Simulation summary

DD-PBE0 on HSE06 geometries predicts that an Y-on-Al substitution neighboring a N monovacancy in wurtzite aluminum nitride [No. 186] (charge 0, spin 1/2, about Cs symmetry, nucleus: N with 3 Al at 1.86 to 1.87 Å and 1 Y at 2.26 Å, 2.26 Å from the atom with the most spin) has an a$_{iso}$(¹⁴N) of -0.40 MHz, a dipolar hyperfine coupling T of ¹⁴N (A∥ = A$_{iso}$ + 2T) of 0.90 MHz, a quadrupolar coupling constant C$_Q$ for nitrogen-14 of -0.81 MHz and a net unpaired spin inside the atomic Voronoi polyhedron of 0.021 electrons.